Calculated properties

CoAl8 [I4/mmm] by HSE06 hybrid DFT (remark: doubtful: the cell is unstable against strain in DFT) → elastic stiffness c11 74.61 GPa, elastic stiffness c12 157.1 GPa, elastic stiffness c13 75.50 GPa, elastic stiffness c33 167.0 GPa, elastic stiffness c44 14.18 GPa
Zn8In [I4/mmm] by PET-OMat-S (machine-learned potential) → elastic stiffness c11 50.52 GPa, elastic stiffness c12 82.78 GPa, elastic stiffness c13 37.57 GPa, elastic stiffness c33 94.52 GPa, elastic stiffness c44 -17.04 GPa
Cu3P [Pm-3m] by PBEsol+D3(BJ) (remark: doubtful: the cell is unstable against strain in DFT) → elastic stiffness c11 215.1 GPa, elastic stiffness c12 8.41 GPa, elastic stiffness c44 -7.78 GPa
ScRhH6 [R-3m], in the YRhH6 lattice by r2SCAN meta-GGA → elastic stiffness c11 110.7 GPa, elastic stiffness c12 26.68 GPa, elastic stiffness c13 24.56 GPa, elastic stiffness c33 119.8 GPa, elastic stiffness c44 -76.78 GPa
Mg2CdBN3 [P63/mmc], in the Mg2ZnBN3 lattice by PET-OMAD-S (machine-learned potential) → elastic stiffness c11 229.8 GPa, elastic stiffness c12 229.3 GPa, elastic stiffness c13 81.78 GPa, elastic stiffness c33 271.2 GPa, elastic stiffness c44 5.12 GPa
LiFe3C [Pm-3m] by r2SCAN meta-GGA (remark: doubtful) → elastic stiffness c11 48.38 GPa, elastic stiffness c12 176.8 GPa, elastic stiffness c44 -79.60 GPa
PtRu8 [I4/mmm] by GFN1-xTB (tight binding) → elastic stiffness c11 170.3 GPa, elastic stiffness c12 221.1 GPa, elastic stiffness c13 120.3 GPa, elastic stiffness c33 304.6 GPa, elastic stiffness c44 150.6 GPa
SrGa4Ge3 [P4/mmm] by MACE-MPA-0 (machine-learned potential) (remark: doubtful: it relaxed to a cell whose proportions differ from the given one's by over 8%) → elastic stiffness c11 42.44 GPa, elastic stiffness c12 24.80 GPa, elastic stiffness c13 38.48 GPa, elastic stiffness c33 69.49 GPa, elastic stiffness c44 -35.85 GPa
Ir5Cu2Ni [R-3m] by MACE-MPA-0 (machine-learned potential) → elastic stiffness c11 343.6 GPa, elastic stiffness c12 244.6 GPa, elastic stiffness c13 168.3 GPa, elastic stiffness c33 424.8 GPa, elastic stiffness c44 14.52 GPa
Hf3Ni [I4/mmm] by PET-OMat-S (machine-learned potential) → elastic stiffness c11 77.65 GPa, elastic stiffness c12 136.4 GPa, elastic stiffness c13 96.03 GPa, elastic stiffness c33 132.7 GPa, elastic stiffness c44 16.13 GPa
Li2PbSi [F-43m] by PET-OMAD-S (machine-learned potential) → elastic stiffness c11 10.99 GPa, elastic stiffness c12 45.25 GPa, elastic stiffness c44 -9.55 GPa
Cd3PbTe4 [P-43m] by PBEsol+D3(BJ) → elastic stiffness c11 43.44 GPa, elastic stiffness c12 34.40 GPa, elastic stiffness c44 -0.38 GPa
LaAu4Zn3 [P4/mmm] by PET-OMat-S (machine-learned potential) → elastic stiffness c11 92.58 GPa, elastic stiffness c12 54.27 GPa, elastic stiffness c13 82.20 GPa, elastic stiffness c33 114.3 GPa, elastic stiffness c44 -2.51 GPa
SrPdO3 [P63/mmc] by GGA-PBEsol (remark: doubtful: the cell is unstable against strain in DFT) → elastic stiffness c11 154.8 GPa, elastic stiffness c12 58.51 GPa, elastic stiffness c13 44.85 GPa, elastic stiffness c33 214.7 GPa, elastic stiffness c44 -34.57 GPa
ZrTeBrI [R3m] by rev-vdW-DF2 (remark: doubtful: the cell is unstable against strain in DFT) → elastic stiffness c11 36.18 GPa, elastic stiffness c12 81.99 GPa, elastic stiffness c13 11.87 GPa, elastic stiffness c33 21.65 GPa, elastic stiffness c44 5.68 GPa
Sn3Ga [Pm-3m], in the Cu3Ga lattice by MACE-MPA-0 (machine-learned potential) → elastic stiffness c11 -48.28 GPa, elastic stiffness c12 -802.1 GPa, elastic stiffness c44 -359.8 GPa
SnO [P63mc], on the lattice of PbO by rev-vdW-DF2 → elastic stiffness c11 32.85 GPa, elastic stiffness c12 38.47 GPa, elastic stiffness c13 1.64 GPa, elastic stiffness c33 13.77 GPa, elastic stiffness c44 9.00 GPa
SrPb2N2 [P-3m1], on the lattice of SrCa2N2 by r2SCAN meta-GGA → elastic stiffness c11 101.8 GPa, elastic stiffness c12 64.36 GPa, elastic stiffness c13 123.4 GPa, elastic stiffness c33 102.6 GPa, elastic stiffness c44 41.32 GPa
ScBN2 [R3m] by GGA-PBEsol (remark: doubtful: the cell is unstable against strain in DFT) → elastic stiffness c11 122.5 GPa, elastic stiffness c12 217.7 GPa, elastic stiffness c13 124.9 GPa, elastic stiffness c33 522.5 GPa, elastic stiffness c44 -192.5 GPa
AuVF6 [R-3] by PET-MAD-S 1.6+D3(BJ) (machine-learned potential) (remark: doubtful: the cell is unstable against strain in DFT) → elastic stiffness c11 35.42 GPa, elastic stiffness c12 33.49 GPa, elastic stiffness c13 21.55 GPa, elastic stiffness c33 25.89 GPa, elastic stiffness c44 -15.15 GPa
Al3NAs2 [P-3m1] by PET-OMAD-S (machine-learned potential) (remark: doubtful: the cell is unstable against strain in DFT) → elastic stiffness c11 102.9 GPa, elastic stiffness c12 162.4 GPa, elastic stiffness c13 78.91 GPa, elastic stiffness c33 210.5 GPa, elastic stiffness c44 58.08 GPa
WRu [Pm-3m] by DFT-LDA (remark: doubtful: the cell is unstable against strain in DFT) → elastic stiffness c11 -5.77 GPa, elastic stiffness c12 501.3 GPa, elastic stiffness c44 93.82 GPa
La2Ni4AuSi3 [P-4m2] by SevenNet-l3i5 (machine-learned potential) → elastic stiffness c11 156.5 GPa, elastic stiffness c12 92.02 GPa, elastic stiffness c13 107.2 GPa, elastic stiffness c33 174.6 GPa, elastic stiffness c44 -136.2 GPa
Hf3In2 [R-3m] by PET-OMat-S (machine-learned potential) → elastic stiffness c11 168.5 GPa, elastic stiffness c12 89.08 GPa, elastic stiffness c13 58.69 GPa, elastic stiffness c33 194.9 GPa, elastic stiffness c44 42.33 GPa
Lu4BiSbS4 [P4/mmm] by MACE-MPA-0 (machine-learned potential) (remark: doubtful: it relaxed to a cell whose proportions differ from the given one's by over 8%) → elastic stiffness c11 60.49 GPa, elastic stiffness c12 73.97 GPa, elastic stiffness c13 30.55 GPa, elastic stiffness c33 55.55 GPa, elastic stiffness c44 3.07 GPa
PdAuAgIn [F-43m] by MACE-MPA-0 (machine-learned potential) → elastic stiffness c11 95.01 GPa, elastic stiffness c12 109.1 GPa, elastic stiffness c44 48.92 GPa
Ba3IrO6 [Fm-3m] by MACE-MPA-0 (machine-learned potential) → elastic stiffness c11 192.0 GPa, elastic stiffness c12 38.17 GPa, elastic stiffness c44 -67.55 GPa
PdCd [Pm-3m] by PET-OMAD-S (machine-learned potential) → elastic stiffness c11 112.1 GPa, elastic stiffness c12 137.8 GPa, elastic stiffness c44 77.88 GPa
CaPdO3 [P63mc] by GGA-PBEsol (remark: doubtful: the cell is unstable against strain in DFT) → elastic stiffness c11 86.65 GPa, elastic stiffness c12 21.58 GPa, elastic stiffness c13 18.30 GPa, elastic stiffness c33 250.6 GPa, elastic stiffness c44 -42.01 GPa
CaPtO3 [P63mc] by PET-OMAD-S (machine-learned potential) (remark: doubtful: the cell is unstable against strain in DFT) → elastic stiffness c11 79.48 GPa, elastic stiffness c12 8.69 GPa, elastic stiffness c13 11.23 GPa, elastic stiffness c33 292.6 GPa, elastic stiffness c44 -36.05 GPa
ordered Nb0.75Ta0.25Ti [P4/mmm], in the Nb3TaMo4 lattice by MACE-MPA-0 (machine-learned potential) → elastic stiffness c11 132.2 GPa, elastic stiffness c12 145.4 GPa, elastic stiffness c13 146.4 GPa, elastic stiffness c33 130.1 GPa, elastic stiffness c44 13.39 GPa
Fe3GaIn2 [P4/mmm] by MACE-MPA-0 (machine-learned potential) → elastic stiffness c11 95.58 GPa, elastic stiffness c12 102.7 GPa, elastic stiffness c13 89.10 GPa, elastic stiffness c33 134.2 GPa, elastic stiffness c44 64.23 GPa